First-principles data

Formula; Symmetry; System; Functional; Result
Rh2SiP2; P6_3/mmc; -; r2SCAN meta-GGA; formation enthalpy -0.38 eV/atom
defect chalcopyrite zinc indium telluride; -; temperature: 300, bands: hse06, carriers: electrons, doping: 19; phonons at Γ and the response to a field (r2SCAN+rVV10); "static permittivity entered in the AMSET transport calculation 11.7; polar phonon effective energy ħω_eff 20 meV"
KSbCl4; P2/c; -; r2SCAN+rVV10; volume per atom 29.2 Å³/atom
CdLiCsSe2; I-4m2; -; r2SCAN+rVV10; volume per atom 27.9 Å³/atom